Compound & System & Theory & Remark & Result \\
\hline
an O vacancy near the interface of amorphous SiO2 on β-Ga2O3(-201) & 5.7 Å into the amorphous SiO2 from interface 1, at a site bonded to 2 Si & hybrid DFT (HSE06) & one site in one model; a metastable level; this method missed its lab check & (+1/0) defect level above EV of β-Ga2O3 0.86 eV; transition level below conduction band of β-Ga2O3 (+1/0) 3.33 eV; ε(+1/0) − E_VBM, a-SiO2 1.55 eV; separation between the amorphous SiO2 conduction-band edge and the +1/0 trap level, EC − Et 5.92 eV \\
Ti on Ga's site near the interface of amorphous Al2O3 on β-Ga2O3(-201) & 2.3 Å into the β-Ga2O3 from interface 1 & HISS & one site in one model & (+1/0) defect level above EV of β-Ga2O3 3.77 eV \\